With r2SCAN meta-GGA, we obtain for Os2LuSi2 (I4/mmm) a volume-normalised absorption cross-section of a small spherical particle in water over 400–700 nm of 19 μm²/μm³ and a volume-normalised absorption cross-section of a small spherical particle in water over 700–1350 nm of 7.7 μm²/μm³.
With r2SCAN meta-GGA, we obtain for Pd4Se (P-42_1c) a volume-normalised absorption cross-section of a small spherical particle in water over 400–700 nm of 17 μm²/μm³ and a volume-normalised absorption cross-section of a small spherical particle in water over 700–1350 nm of 5.5 μm²/μm³.
With r2SCAN meta-GGA, we obtain for PtSc2S (Cmcm) a volume-normalised absorption cross-section of a small spherical particle in water over 400–700 nm of 16 μm²/μm³ and a volume-normalised absorption cross-section of a small spherical particle in water over 700–1350 nm of 12 μm²/μm³.
Calculations on La4Pt7 (C222) with r2SCAN meta-GGA yield a volume-normalised absorption cross-section of a small spherical particle in water over 400–700 nm of 12 μm²/μm³ and a volume-normalised absorption cross-section of a small spherical particle in water over 700–1350 nm of 6.9 μm²/μm³.
Calculations on FeBaSi3 (I4mm) with r2SCAN meta-GGA yield a volume-normalised absorption cross-section of a small spherical particle in water over 400–700 nm of 14 μm²/μm³ and a volume-normalised absorption cross-section of a small spherical particle in water over 700–1350 nm of 6.5 μm²/μm³.
With r2SCAN meta-GGA, we obtain for Pd4MgCa2As3 (P-4m2) a volume-normalised absorption cross-section of a small spherical particle in water over 400–700 nm of 24 μm²/μm³ and a volume-normalised absorption cross-section of a small spherical particle in water over 700–1350 nm of 9.0 μm²/μm³.
Calculations on FeMnTiSi (F-43m) with r2SCAN meta-GGA yield a volume-normalised absorption cross-section of a small spherical particle in water over 400–700 nm of 7.0 μm²/μm³ and a volume-normalised absorption cross-section of a small spherical particle in water over 700–1350 nm of 1.7 μm²/μm³.
With r2SCAN meta-GGA, we obtain for Pt5PdSc4 (C2/m) a volume-normalised absorption cross-section of a small spherical particle in water over 400–700 nm of 15 μm²/μm³ and a volume-normalised absorption cross-section of a small spherical particle in water over 700–1350 nm of 6.0 μm²/μm³.
With r2SCAN meta-GGA, we obtain for ZnPtScY (F-43m) a volume-normalised absorption cross-section of a small spherical particle in water over 400–700 nm of 26 μm²/μm³ and a volume-normalised absorption cross-section of a small spherical particle in water over 700–1350 nm of 7.6 μm²/μm³.
With r2SCAN meta-GGA, we obtain for Zn23Lu6 (Fm-3m) a volume-normalised absorption cross-section of a small spherical particle in water over 400–700 nm of 12 μm²/μm³ and a volume-normalised absorption cross-section of a small spherical particle in water over 700–1350 nm of 3.4 μm²/μm³.
With r2SCAN meta-GGA, we obtain for Ca4Tl3Sn (P4/mmm) a volume-normalised absorption cross-section of a small spherical particle in water over 400–700 nm of 33 μm²/μm³ and a volume-normalised absorption cross-section of a small spherical particle in water over 700–1350 nm of 3.4 μm²/μm³.
With r2SCAN meta-GGA, we obtain for La3Pd4Zn2 (C2/m) a volume-normalised absorption cross-section of a small spherical particle in water over 400–700 nm of 22 μm²/μm³ and a volume-normalised absorption cross-section of a small spherical particle in water over 700–1350 nm of 5.6 μm²/μm³.
With r2SCAN meta-GGA, we obtain for Al10Ni2Y (Cmcm) a volume-normalised absorption cross-section of a small spherical particle in water over 400–700 nm of 10 μm²/μm³ and a volume-normalised absorption cross-section of a small spherical particle in water over 700–1350 nm of 2.9 μm²/μm³.
With r2SCAN meta-GGA, we obtain for Au11Sc3 (Immm) a volume-normalised absorption cross-section of a small spherical particle in water over 400–700 nm of 20 μm²/μm³ and a volume-normalised absorption cross-section of a small spherical particle in water over 700–1350 nm of 5.2 μm²/μm³.
Calculations on Ga7Cu2Y3 (R-3m) with r2SCAN meta-GGA yield a volume-normalised absorption cross-section of a small spherical particle in water over 400–700 nm of 9.3 μm²/μm³ and a volume-normalised absorption cross-section of a small spherical particle in water over 700–1350 nm of 3.7 μm²/μm³.
Calculations on Ba5Au4Zn (P4/mmm) with r2SCAN meta-GGA yield a volume-normalised absorption cross-section of a small spherical particle in water over 400–700 nm of 38 μm²/μm³ and a volume-normalised absorption cross-section of a small spherical particle in water over 700–1350 nm of 12 μm²/μm³.
With r2SCAN meta-GGA, we obtain for Pt2CuAu (C2/m) a volume-normalised absorption cross-section of a small spherical particle in water over 400–700 nm of 18 μm²/μm³ and a volume-normalised absorption cross-section of a small spherical particle in water over 700–1350 nm of 3.7 μm²/μm³.
Calculations on GaNb4B2P (P-6m2) with r2SCAN meta-GGA yield a volume-normalised absorption cross-section of a small spherical particle in water over 400–700 nm of 11 μm²/μm³ and a volume-normalised absorption cross-section of a small spherical particle in water over 700–1350 nm of 4.6 μm²/μm³.
Calculations on AlAu4Sc5 (P4/mmm) with r2SCAN meta-GGA yield a volume-normalised absorption cross-section of a small spherical particle in water over 400–700 nm of 23 μm²/μm³ and a volume-normalised absorption cross-section of a small spherical particle in water over 700–1350 nm of 8.4 μm²/μm³.
Calculations on PtNi6Ca3B2 (R-3m) with r2SCAN meta-GGA yield a volume-normalised absorption cross-section of a small spherical particle in water over 400–700 nm of 22 μm²/μm³ and a volume-normalised absorption cross-section of a small spherical particle in water over 700–1350 nm of 4.9 μm²/μm³.
Calculations on YRhAu2 (I-4m2) with r2SCAN meta-GGA yield a volume-normalised absorption cross-section of a small spherical particle in water over 400–700 nm of 13 μm²/μm³ and a volume-normalised absorption cross-section of a small spherical particle in water over 700–1350 nm of 3.7 μm²/μm³.
With r2SCAN meta-GGA, we obtain for ZrMg12Sc3 (P4/mmm) a volume-normalised absorption cross-section of a small spherical particle in water over 400–700 nm of 19 μm²/μm³ and a volume-normalised absorption cross-section of a small spherical particle in water over 700–1350 nm of 5.7 μm²/μm³.
With r2SCAN meta-GGA, we obtain for SnInCd2Pd2Li2 (P-4m2) a volume-normalised absorption cross-section of a small spherical particle in water over 400–700 nm of 21 μm²/μm³ and a volume-normalised absorption cross-section of a small spherical particle in water over 700–1350 nm of 4.9 μm²/μm³.
Calculations on InTaRh2 (P4/mmm) with r2SCAN meta-GGA yield a volume-normalised absorption cross-section of a small spherical particle in water over 400–700 nm of 14 μm²/μm³ and a volume-normalised absorption cross-section of a small spherical particle in water over 700–1350 nm of 4.6 μm²/μm³.